Simulation summary

Task: estimate the r2SCAN+rVV10 result for the reaction SnH4(g) + H* → SnH3* + H2(g) (exchange with a surface group; the molecule's Sn atom gives one of its own H atoms to the leaving group, and takes the surface's) at a surface Si atom on Si(111) with hydrogen termination (slab area 1.15 nm² per cell) (remark: not checked against measurements).
Answer: reactant adsorption energy (negative if bound) -0.15 eV, reaction energy after byproduct desorption, relative to the separated reactants -0.50 eV, energy change on going from infinitely separated reactants to surface-bound products, before any desorb -0.50 eV and energy required to desorb the gaseous product 0.00 eV

Q: What does DD-PBE0 on HSE06 geometries give for a Pb atom occupying a Hf lattice site in baddeleyite-type hafnium oxide (charge +1, spin 1/2, about C1 symmetry, nucleus: O with 2 Hf at 2.05 to 2.16 Å and 1 Pb at 2.10 Å, 2.85 Å from the atom with the most spin)?
A: The ¹⁷O Fermi contact term is -2.98 MHz, the A_dip(¹⁷O) (A∥ = A_iso + 2A_dip) is -4.57 MHz, the e²qQ/h for ¹⁷O is -4.86 MHz and the Voronoi spin population of the atom is 0.023 electrons.

Task: estimate the hybrid DFT (HSE06) result for a Pd atom occupying a Ga lattice site in gallium phosphide (charge 0, spin 3/2, about Td symmetry, nucleus: P with 4 Ga at 2.36 to 2.37 Å, 5.94 Å from the atom with the most spin, mean of 12 alike) (remark: the ground state is unsure; the isotropic part lacks core polarization).
Answer: ³¹P isotropic hyperfine interaction a_iso 14.3 MHz and axial hyperfine parameter b of phosphorus-31 (with A∥ = a + 2b) 3.94 MHz

Task: estimate the LAK on r2SCAN geometries result for an In atom (neighbours O at 2.06, 2.07, 2.11, 2.11 and 2.45 Å; nearest metal Zn at 3.19 Å; 5.25 Å from the defect) at an O vacancy holding one H (charge 0; as H on metal; the missing O was bonded to 3 In and 1 Zn; nearest metals In at 1.9 Å, In at 2.4 Å, Zn at 2.5 Å, In at 2.6 Å and Zn at 3.6 Å) in amorphous In-Ga-Zn oxide (In:Ga:Zn = 4:2:3) (remark: not checked against measurements; a learned potential made the glass; it may ionize in a larger cell; the isotropic part lacks core polarization; this form is never the stable one in HSE06).
Answer: ¹¹⁵In hyperfine tensor average (A_xx + A_yy + A_zz)/3 154 MHz, principal ¹¹⁵In hyperfine coupling constant of least magnitude 151 MHz, ¹¹⁵In hyperfine interaction along the principal axis of second-strongest coupling 152 MHz and largest-magnitude principal value of the ¹¹⁵In hyperfine tensor 160 MHz

Q: What does HISS give for interstitial H near the interface of amorphous Al2O3 on SnO(001) (4.9 Å into the amorphous Al2O3 from interface 2, bonded to 1 O at charge +1, bonded to 2 Al at charge -1, Fermi level at the VBM of SnO, against H2 molecules) (remark: one site in one model; its depth differs with its charge; not checked against measurements)?
A: The ΔE_f, charge state -1 is 1.44 eV.

Task: estimate the HSE06 ΔSCF result for a Si atom (bonded to 3 Si at 2.33 to 2.36 Å; 2.2 Å from the defect's centre; 2.9 Å into the Si from the interface) at a Si vacancy (charge -1; spin moment 1 μB; 2.9 Å into the Si from the interface) in a stack of SiO2/Si(110) stack (remark: atoms' shifts narrowly missed their lab check; one small model of the interface; the mean of any spin-split line; includes a move of the unpaired electrons, which photoemission may not show; the frozen core made Si's shifts 12% too large in test molecules).
Answer: Si 2p binding energy minus its mean over interior atoms of the silicon without the defect -1.13 eV

Q: What does DFT (r2SCAN) give for Zr on Mg's site in MgO (Fm-3m) (net spin 1 μB at charge +1 and 2 μB at charge 0) (remark: such energies were too low in their lab check)?
A: The E_opt (vertical), electron photoionization to the conduction band from charge 0 is 1.81 eV and the vertical photoluminescence energy for hole capture at charge 0 is 3.88 eV.

Q: What does DFT-LDA give for layered hexagonal (held flat) AlN with Mg on 8.33% of the cation sites and Hf on 8.33% of the cation sites (clamped to the wurtzite phase's (0001) plane at +2% biaxial strain, one quasi-random Al40Mg4Hf4N48 cell) (remark: not checked against measurements)?
A: The a-axis lattice constant is 3.218 angstrom and the lattice parameter c is 4.323 angstrom.

Q: What does RPBE//r2SCAN+rVV10 give for the ligand transfer F* + NbCl5 → Cl* + NbFCl4, which hands Cl to a top La atom (originally bonded to 9 F) on LaF3 (0001) (1.33 nm^2 surface supercell) (remark: not checked against measurements)?
A: The energy of the deepest well located, relative to the separated reactants is -0.36 eV and the energy change from the most tightly bound state found to the separated products is 0.16 eV.

Task: estimate the PBEsol ΔSCF on r2SCAN+rVV10 geometries result for a C atom (bonded to 3 H and Si; one of 3 alike) of intact adsorbed SiMe3(NMe2) on clean 4H-SiC (11-20) (coverage 0.93 × 10¹⁴ cm⁻²) (remark: its lab check passed, but had no case like this; at best metastable, as a reacted form is lower).
Answer: E_B(C 1s) (adsorbate-free surface E_vac = 0, calibrated to one experimental line) 289.93 eV and C 1s binding energy shift relative to the substrate peak 1.83 eV

Q: What does HSE06 on r2SCAN geometries give for an O atom (bonded to 3 In; 3.79 Å from the defect) at interstitial H (charge -1; as H on metal; nearest metals Zn at 1.6 Å, Zn at 1.8 Å, Zn at 2.9 Å, In at 2.9 Å and In at 3.1 Å) in a-In-Zn-O (cation ratio In:Zn = 2:1) (remark: such values missed their lab check; a learned potential made the glass; usually not the lowest form at this charge)?
A: The ¹⁷O quadrupolar coupling constant C_Q is 2.78 MHz.

Q: What does r2SCAN+rVV10 give for polar orthorhombic (Pca21) Hf0.5Zr0.5O2 with Ga on 12.5% of the cation sites and compensating vacancies on 3.12% of the O sites (clamped to the polar phase's (001) plane at -2% biaxial strain, in its own lowest orientation, one quasi-random Hf14Zr14Ga4O62 cell) (remark: not checked against measurements)?
A: The pseudocubic lattice parameter, shortest axis is 4.915 angstrom, the intermediate axis length of the pseudocubic unit cell is 5.146 angstrom and the pseudocubic long-axis length is 5.271 angstrom.

Task: estimate the r2SCAN+rVV10 result for the reaction O-H* + SiMe2Cl2 → O-SiMe2Cl* + HCl (first ligand exchange) on α-cristobalite SiO2(101) with 4.9 single silanols per nm² (1.63 nm² cell).
Answer: zero-point correction to the barrier height measured from the adsorbed reactants 0.00 eV, ZPE(TS) − ZPE(separated reactants) 0.03 eV, ZPE contribution to the adsorption energy of the intact reactant 0.03 eV and ΔZPE (separated reactants → separated products) -0.10 eV

Q: What does DFT (r2SCAN) give for an In atom (bonded to 6 O; 3.66 Å from the defect) at an O vacancy holding one H (charge -1; as H on metal; the missing O was bonded to 2 Ga and 1 Zn; nearest metals Ga at 1.5 Å, Ga at 1.5 Å, Zn at 2.1 Å, Zn at 3.5 Å and Zn at 3.6 Å) in amorphous In-Ga-Zn oxide (In:Ga:Zn = 1:4:1) (remark: such values missed their lab check, which had only other elements; a learned potential made the glass; metals trap two of the electrons, and in HSE06 such forms are almost never as stable as charge +1)?
A: The ¹¹⁵In quadrupolar coupling constant C_Q is 92 MHz and the asymmetry parameter of the nuclear quadrupole interaction is 0.38.

Task: estimate the HSE06-D3(BJ)//r2SCAN+rVV10 result for the ligand transfer O* + CF4 → O-CF3* + F*, which hands F to a top Y atom (originally bonded to 5 O) on bare bixbyite Y2O3(111) (1.94 nm² cell) (remark: not checked against measurements).
Answer: adsorption energy before reaction (negative if bound) -0.31 eV

Task: estimate the HSE06 on r2SCAN geometries result for Zn-doped SiGe (F-43m, 7.3×10²⁰ cm⁻³, 3.12% of Ge sites substituted) (ordered alloy phase, periodic dopants in the neutral charge state, undoped r2SCAN lattice vectors, spin-orbit effects omitted) (remark: this method missed its lab check).
Answer: calculated energy gap change due to doping, between the band edges of host character -0.218 eV

Task: estimate the B3LYP-D4/C-PCM with 12 explicit outer waters result for the monocation [Cu(C2H8N2)(OH)(H2O)]⁺ in water solution (square planar, doublet, ligand bound by 2 amine N; ligand, in any protonation state: ethylenediamine).
Answer: average distance from copper to the coordinated amino nitrogen 2.039 angstrom, mean copper–oxygen distance for coordinated OH⁻ 1.962 angstrom, mean bond length ⟨Cu–O_w⟩ 2.076 angstrom, number of H-bonds donated by the solute to the outer waters 5 and number of H-bonds accepted by the solute from the outer waters 3

Q: What does r2SCAN molecular dynamics give for one impact of a neutral 25 eV Ar atom on β-Si3N4(0001) with 6.0 NH2/nm² and 6.0 NH/nm² after substituting Cl for 6.0 NH2/nm² (normal incidence, impact parameters 0.08 Å to H (0.7 Å above the surface) and 0.49 Å to N (0.1 Å below), slab at 0 K, depth measured from the topmost host atom, positive inward) (remark: one trajectory, not a mean)?
A: The substrate kinetic energy E_k at 240.3 fs is 5.32 eV and the substrate kinetic energy E_k at 280.3 fs is 4.10 eV.

Task: estimate the DFT (r2SCAN) result for B on Si's site next to C on N's site in Si2N2O (Cmc21) (in its lowest form at each charge) (remark: not checked against measurements).
Answer: (0/1-) CTL above the VBM 0.74 eV, ∂(ε(0/-1) − E_VBM)/∂P 53 meV/GPa and pressure coefficient of the (0/-1) transition level relative to the conduction band, as depth below the CBM 14 meV/GPa

Task: estimate the r2SCAN ΔSCF on HSE06 geometries result for an O atom (bonded to 2 Si at 1.62 Å with an angle of 128°; 2.5 Å from the defect's centre; 3.6 Å into the amorphous SiO2 from the interface) at interstitial H (charge 0; spin moment 1 μB; 1.8 Å into the amorphous SiO2 from the interface) in a stack of SiO2 on Si0.5Ge0.5(001) strained to Si (remark: atoms' shifts narrowly missed their lab check; one small model of the interface; the alloy is an ordered stand-in; the mean of any spin-split line).
Answer: O 1s core-level shift relative to the same atom in the defect-free structure 0.04 eV

Q: What does DFT (r2SCAN) give for oxygen vacancy with incorporated hydrogen near the interface between amorphous La2O3 and the amorphous SiO2 beneath it (1.6 angstroms inside the SiO2 (amorphous) from interface 1) (remark: one site in one model; a nearby site is lower; a lower state of another sort isn't counted; the passivant doesn't stay bonded at the defect; its depth differs with its charge; not checked against measurements)?
A: The energy released on binding a free H atom, with the defect in charge state +1 both before and after is 4.85 eV.

Q: What does DD-r2SCAN give for a defect pair of a P atom occupying a N lattice site and a Mn atom occupying a Ga lattice site in gallium nitride (lowest-energy configuration for each charge state) (remark: not checked against measurements)?
A: The (2+/1+) CTL above the VBM is 0.62 eV, the ∂(ε(+2/+1) − E_VBM)/∂P is 0 meV/GPa and the pressure coefficient of the (+2/+1) transition level relative to the conduction band, as depth below the CBM is 37 meV/GPa.

Task: estimate the optB88-vdW//rev-vdW-DF2 result for (CH3)3CNH2* dissociation to (CH3)3CNH* + H* on CH2CHCHCH2/Mo(110) with 1.8 CH2CHCHCH2 species/nm² (cell cross-section 1.12 nm^2) (remark: the same calculation in rev-vdW-DF2 missed its lab check on clean surfaces' barriers; the layer has a lower arrangement that the search missed).
Answer: intrinsic activation energy of the surface step, from the adsorbed reactant 0.69 eV and ΔΔE_TS (covered − clean, each vs. gas phase) 0.10 eV

Q: What does DFT (r2SCAN) give for S bound to the W vacancy in tungsten mononitride (No. 221) (S environment: 3 W + 3 N, off-lattice host N)?
A: The shortest S-W interatomic distance is 2.25 angstrom, the shortest S-N interatomic distance is 2.74 angstrom, the S–vacancy distance (vacancy on the nearest ideal N site) is 0.28 angstrom and the separation between the sulfur atom and the closest vacant tungsten lattice site is 1.8 angstrom.

Task: estimate the r2SCAN ΔSCF on r2SCAN+rVV10 geometries result for an N atom (bonded to N and C) of intact adsorbed benzotriazole on hydroxylated m-ZrO2(-111) slab with 4.5 bridge-bonded OH per nm² of surface (coverage 0.75 × 10¹⁴ cm⁻²) (remark: not checked against measurements; at best metastable, as a reacted form is lower; a bond of the surface opens).
Answer: core-level N 1s binding-energy shift (relative to N bonded to N and C in gaseous benzotriazole) -0.76 eV, initial-state part of the N 1s shift (relative to N bonded to N and C in gaseous benzotriazole) 0.51 eV and final-state (screening) part of the N 1s shift (relative to N bonded to N and C in gaseous benzotriazole) -1.27 eV

Task: estimate the PBEsol (partly with r2SCAN force constants) + T-matrix result for interstitial Si in alpha-alumina (net charge +2 e) (remark: not checked against measurements; the defect's scattering is probably a little low; a charged defect's resonance can depend on the cell's size).
Answer: frequency of the lowest phonon-scattering resonance, sharp or broad, determined from scattering phase shifts 4.8 THz

Q: What does r2SCAN ΔSCF on r2SCAN+rVV10 geometries give for a C atom (bonded to 3 C) of intact adsorbed Pt(MeCp)Me3 on distorted cubic TaN(100) without adsorbates (coverage 0.65 × 10¹⁴ cm⁻²) (remark: not checked against measurements; the thin slab distorts; the surface is metastable, as it has a lower form; partly dissociated, with a bond stretched by over 18%; the slab is probably too thin, so it may be 0.4 eV off)?
A: The core-level C 1s binding-energy shift (relative to C bonded to 3 C and Pt in gaseous Pt(MeCp)Me3, after adding the adsorbate-free surface's work function) is -2.61 eV, the initial-state part of the C 1s shift (relative to C bonded to 3 C and Pt in gaseous Pt(MeCp)Me3, after adding the adsorbate-free surface's work function) is -0.79 eV and the final-state (screening) part of the C 1s shift (relative to C bonded to 3 C and Pt in gaseous Pt(MeCp)Me3, after adding the adsorbate-free surface's work function) is -1.82 eV.

Task: estimate the DD-r2SCAN result for Ge on Zn's site in ZnTe (F-43m) (net spin 0 μB at charge +2 and 1 μB at charge +1) (remark: such values missed their lab check).
Answer: vertical emission energy for radiative electron capture at charge state +2 1.58 eV, E_opt (vertical), electron photoionization to the conduction band from charge +1 2.23 eV, vertical photoluminescence energy for hole capture at charge +1 0.26 eV and vertical valence-band-to-defect transition energy, initial charge +2 0.91 eV

Q: What does RPBE on rescaled rev-vdW-DF2 geometries give for one Zr dopant at a first-layer Ti lattice site of the Ti(0001) slab (remark: the same calculation in rev-vdW-DF2 missed its lab check on pure metals; magnetic, but relaxed without spin)?
A: The E_sub (Zr replacing Ti, solid Zr and Ti as references) is -0.14 eV and the seg. energy (ref. like site at depth 4.5 Å, negative favors this site) is -0.33 eV.

Q: What does DFT (r2SCAN) give for an O atom (bonded to 3 Ga; 3.39 Å from the defect) at interstitial H (charge -1; as a hydroxyl; nearest metals Ga at 2.4 Å, Ga at 2.5 Å, Ga at 2.8 Å, Ga at 3.0 Å and Ga at 3.0 Å) in Ga2O3 with an amorphous structure (remark: such values missed their lab check; a learned potential made the glass; metals trap two of the electrons; includes a lasting rearrangement of the glass)?
A: The ¹⁷O quadrupolar coupling constant C_Q is 4.87 MHz and the asymmetry parameter of the nuclear quadrupole interaction is 0.57.

Q: What does binary-encounter-Bethe (BEB) theory on G0W0 levels//ωB97X-D3(BJ) give for gaseous Pb(OH)2 (name: dihydroxolead) (remark: this method missed its lab check; too low, as an outer core shell is left out)?
A: The maximum total electron ionization cross section σ_max is 8.39 Å².

Q: What does TASK give for Ga substituting for Si near the SiO2/Al0.25Ga0.75N interfaces on both polar faces (1.8 Å inside a-SiO2, from interface 1, the metal face (0001) of Al0.25Ga0.75N against SiO2, at a 4-fold O-coordinated site) (remark: one site in one model; shallow levels aren't counted)?
A: The energetically favoured charge state with E_F at the top of the Al0.25Ga0.75N valence band is 0.00 e and the q(E_F = E_CBM), Al0.25Ga0.75N is -1 e.